Calculated properties

At the r²SCAN level, the (10-10) face of Ho2RuIr3 [P63/mmc, No. 194] shows a specific surface energy of 2.20 J/m^2.
According to r²SCAN, the (10-10) face of CaLa2C [P-3m1, No. 164] has a specific surface energy of 0.69 J/m^2.
At the r²SCAN level, the (1 0 0) face of Sc3Ga5O12 [Ia-3d, No. 230] (remark: may be polar) shows a specific surface energy of 1.98 J/m^2.
According to r²SCAN, the (1 1 1) face of Ti8C3N2 [C2/m, No. 12] has a specific surface energy of 2.38 J/m^2.
According to r²SCAN, the (0 1 0) face of Mn4Fe3Al [Pmmm, No. 47] has a specific surface energy of 1.99 J/m^2.
According to r²SCAN, the (100) surface of Sc6Mg2C [Fm-3m] has a specific surface energy of 1.17 J/m^2.
At the r²SCAN+rVV10 level, the (1 1 0) face of Ca35AuN12Te18 [P1, No. 1] shows a specific surface energy of 0.71 J/m^2.
At the r²SCAN level, the (11-21) face of ScPdZn [P-62m, No. 189] shows a specific surface energy of 1.27 J/m^2.
At the r²SCAN level, the (1 1 0) face of Ge2N3H [Cmc21, No. 36] shows a specific surface energy of 1.36 J/m^2.
According to r²SCAN+rVV10, the (10-1) surface of Bi7RhBr8 [P21/c] has a specific surface energy of 0.21 J/m^2.
According to r²SCAN, the (111) surface of rock-salt LaO [Fm-3m] has a specific surface energy of 1.14 J/m^2.
According to r²SCAN, the (0 0 1) face of ordered Mg0.2Cd0.8Te [I-4m2, No. 119] has a specific surface energy of 0.35 J/m^2.
According to r²SCAN, the (001) surface of ThCr2Si2-type BaRh2As2 [I4/mmm] has a specific surface energy of 0.62 J/m^2.
At the r²SCAN level, the (10-10) face of LaMoGe3 [P63/mmc, No. 194] shows a specific surface energy of 1.12 J/m^2.
At the r²SCAN level, the (1 0 0) face of Ba24RhSn7O40 [I-4, No. 82] shows a specific surface energy of 0.94 J/m^2.
According to r²SCAN, the (1 1 0) face of Sc3Ni2Al4 [Cmcm, No. 63] has a specific surface energy of 1.75 J/m^2.